an adatom of S on free-standing monolayer 1T-SnS2 by dielectric-dependent range-separated hybrid r2SCAN => favoured charge state q for E_F in the middle of the gap 0.00 e, highest stable charge state 2 e, smallest stable q (signed) 0.00 e
gas-phase reaction Al(Me-amd)(CH3)2 → Al(CH3)2 + Me-amd, Me-amd: N,N'-dimethylacetamidinate by PBE0-D3(BJ) (remark: not checked against measurements) => reaction enthalpy at 298 K 480.0 kJ mol⁻¹, molar reaction entropy at 298 K, 1 bar 187 J/(mol K)
anatase TiO2 with 2 Sc for Ti and 2 Sb for Ti in 8 formula units, lowest arrangement found, stress-free, space group P2221, the ideal anatase cell's axes a ≤ b by LDA (remark: the same calculation in PBEsol on the r2SCAN+rVV10 structure missed its lab check) => high-frequency dielectric constant along a 5.16, ion-clamped dielectric constant along b 5.16, clamped-ion dielectric constant in the c direction 5.11
BPSG oxide with atomic ratios B/Si = 3/14 and P/Si = 2/14 (simulation cell Si28B6P4O75), reaction B-O + H2O → B-OH + H-O of one molecule with one B-O bond, encounter complex before reaction at one bond taken as typical, 1.38 Å long, attacked B 3-fold coordinated by O, leaving O attached to 1 B and 1 P at 142° from the bond by r2SCAN+rVV10 (remark: the glass is a bond-switching model) => Bader effective charge of the B being attacked 2.43 e, QTAIM charge of the leaving O atom -1.59 e, QTAIM charge of the molecule's O atom -1.25 e, Bader charge of the transferred hydrogen 0.63 e
the reaction Ru(acac)2(CO)2(g) + 6 Zn(C2H5)2(g) → Ru(s) + 6 Zn(g) + 15 C2H4(g) + 6 CO(g) + 7 H2(g), acac: acetylacetonate by rev-vdW-DF2 (remark: this method missed its lab check, putting depositions too far uphill) => ΔE_rxn (electronic) 21.56 eV, Gibbs free energy change at 200 °C for gaseous reactants and products each at 1 bar 1.69 eV, Gibbs free energy change at 300 °C for gaseous reactants and products each at 1 bar -1.92 eV, Gibbs free energy change at 400 °C for gaseous reactants and products each at 1 bar -5.50 eV
a-SiO2 with an OH site density of 4.1 sites/nm², bis(acetylacetonato)dicarbonylruthenium adsorbed on a full inhibitor layer of (dimethylamino)trimethylsilane (bound by SiMe3(NMe2) + H* → SiC3H9* + C2H7N; 2.8 per nm²), less one molecule per cell,, lateral cell area 1.45 nm², under 10 Pa of gas by transition-state theory on rev-vdW-DF2//r2SCAN+rVV10 (remark: not checked against measurements; crowded by its periodic images; one patch of a glass that a learned potential made; the slab has a lower form; with estimated vibrations) => log10 of the fractional coverage of physisorbed or chemisorbed intact molecules in equilibrium with the gas at 250 °C, not counting reactions -9.7
gaseous CH2=CF⁺, singlet, cation of: 1-fluorovinyl radical by ωB97X-D3(BJ) => bond length r(C-F) 1.210 Å, d(C–C) 1.263 Å, bond length r(C-H) 1.095 Å
clean TiN(100), inhibitor layer of butanoic acid (bound by nPrCOOH → C4H7O2* + ½ H2), A = 1.78 nm² per cell by optB88-vdW//r2SCAN+rVV10 (remark: r2SCAN+rVV10 missed its lab check on layers' densities and losses; its electronic state is in doubt) => ΔE_rxn per added molecule, 3.9 → 4.5 nm⁻² -2.54 eV, ΔE_rxn per added molecule, 4.5 → 5 nm⁻² -2.66 eV, ΔE_rxn per added molecule, 5 → 5.6 nm⁻² -2.15 eV, ΔE_rxn per added molecule, 5.6 → 6.2 nm⁻² 0.55 eV